Simulation summary

Within DFT-r2SCAN, the (112̄0) InY₂P surface [R3̄m] (3.9 Å film) (remark: doubtful) is found to have a DOS within ~0.2 eV of EF of 0.694 states/eV per atom. the (101) Hf₃Ge₂ surface [P4/mbm] (6.5 Å film) was studied in DFT-HSE06, where its DOS within ~0.2 eV of EF equals 0.697 states/eV per atom.